Simulation summary

La3 O1 Sn1 in Cmmm | r2SCAN+rVV10 | absorption cross section per unit volume of a small sphere in water from 400 to 700 nm: 21 μm²/μm³ | absorption cross section per unit volume of a small sphere in water from 700 to 1350 nm: 6.9 μm²/μm³
Ba2 Ge1 Ir1 Pt1 in P4/nmm | DFT-r2SCAN | absorption cross section per unit volume of a small sphere in water from 400 to 700 nm: 13 μm²/μm³ | absorption cross section per unit volume of a small sphere in water from 700 to 1350 nm: 7.9 μm²/μm³
Cu1 Ge1 La1 in P6$_{3}$/mmc | DFT-r2SCAN | absorption cross section per unit volume of a small sphere in water from 400 to 700 nm: 15 μm²/μm³ | absorption cross section per unit volume of a small sphere in water from 700 to 1350 nm: 5.0 μm²/μm³
BaRhGa in P4/nmm | r2SCAN+rVV10 | absorption cross section per unit volume of a small sphere in water from 400 to 700 nm: 20 μm²/μm³ | absorption cross section per unit volume of a small sphere in water from 700 to 1350 nm: 5.6 μm²/μm³
Bi1 Ni2 Te1 in P-6m2 | DFT-r2SCAN | absorption cross section per unit volume of a small sphere in water from 400 to 700 nm: 19 μm²/μm³ | absorption cross section per unit volume of a small sphere in water from 700 to 1350 nm: 4.2 μm²/μm³
Al2 Au8 Si1 in Immm | DFT-r2SCAN | absorption cross section per unit volume of a small sphere in water from 400 to 700 nm: 17 μm²/μm³ | absorption cross section per unit volume of a small sphere in water from 700 to 1350 nm: 3.6 μm²/μm³
C1 Pd1 V2 in P6$_{3}$/mmc | DFT-r2SCAN | absorption cross section per unit volume of a small sphere in water from 400 to 700 nm: 14 μm²/μm³ | absorption cross section per unit volume of a small sphere in water from 700 to 1350 nm: 3.8 μm²/μm³
Al4 Ni1 Si2 Sr1 in P4/mmm | DFT-r2SCAN | absorption cross section per unit volume of a small sphere in water from 400 to 700 nm: 8.9 μm²/μm³ | absorption cross section per unit volume of a small sphere in water from 700 to 1350 nm: 4.5 μm²/μm³
Ba1 Hf3 N4 in P6$_{3}$/mmc | DFT-r2SCAN | absorption cross section per unit volume of a small sphere in water from 400 to 700 nm: 33 μm²/μm³ | absorption cross section per unit volume of a small sphere in water from 700 to 1350 nm: 8.0 μm²/μm³
Rh3 Sn2 in P-3m1 | DFT-r2SCAN | absorption cross section per unit volume of a small sphere in water from 400 to 700 nm: 17 μm²/μm³ | absorption cross section per unit volume of a small sphere in water from 700 to 1350 nm: 5.7 μm²/μm³
Ca3 Cu11 in Immm | DFT-r2SCAN | absorption cross section per unit volume of a small sphere in water from 400 to 700 nm: 26 μm²/μm³ | absorption cross section per unit volume of a small sphere in water from 700 to 1350 nm: 4.3 μm²/μm³
Ag1 Ge1 Sc1 in P-6m2 | DFT-r2SCAN | absorption cross section per unit volume of a small sphere in water from 400 to 700 nm: 11 μm²/μm³ | absorption cross section per unit volume of a small sphere in water from 700 to 1350 nm: 4.0 μm²/μm³
LaScAgZn in F-43m | DFT-r2SCAN | absorption cross section per unit volume of a small sphere in water from 400 to 700 nm: 21 μm²/μm³ | absorption cross section per unit volume of a small sphere in water from 700 to 1350 nm: 6.6 μm²/μm³
Cu1 In3 Pt2 Y3 in P-62m | DFT-r2SCAN | absorption cross section per unit volume of a small sphere in water from 400 to 700 nm: 17 μm²/μm³ | absorption cross section per unit volume of a small sphere in water from 700 to 1350 nm: 4.7 μm²/μm³
Cu1 Ru1 Ti2 in P4/mmm | DFT-r2SCAN | absorption cross section per unit volume of a small sphere in water from 400 to 700 nm: 11 μm²/μm³ | absorption cross section per unit volume of a small sphere in water from 700 to 1350 nm: 5.2 μm²/μm³
Ga5 Mg5 Sn1 in P-6m2 | DFT-r2SCAN | absorption cross section per unit volume of a small sphere in water from 400 to 700 nm: 6.6 μm²/μm³ | absorption cross section per unit volume of a small sphere in water from 700 to 1350 nm: 1.8 μm²/μm³